DFT results

| formula | system | functional | remark | result |
|---|---|---|---|---|
| clean Si0.75Ge0.25(001)-(2×1), coherently strained to the Si lattice constant (−1.0%) | reaction GeH4(g) → GeH3* + H* (dissociative adsorption; GeH3 goes to the Ge atom and H to the Si atom) at the two atoms of one dimer (bare Si and bare Ge), in-plane supercell area 2.36 nm² | rev-vdW-DF2//r²SCAN+rVV10 | r2SCAN+rVV10 missed its lab check on barriers; one random arrangement of the alloy; other bonds change too | barrier height referenced to the adsorbed state 0.40 eV; transition-state energy relative to the separated reactants -0.03 eV; overall kinetic barrier (largest cumulative energy climb between any state and a later one) 0.40 eV |
| bare Ru(0001) | reaction Ru(acac)2(CO)2 → Ru(acac)(CO)2* + acac* (Ru(acac)2(CO)2 = bis(acetylacetonato)dicarbonylruthenium), 1.57 nm² cell | RPBE//r²SCAN+rVV10 | r2SCAN+rVV10 missed its lab check on barriers; a higher saddle may lie on the way; crowded by its periodic images; the adsorbed molecule has a nearly broken bond | surface reaction barrier starting from the adsorbed state 0.97 eV |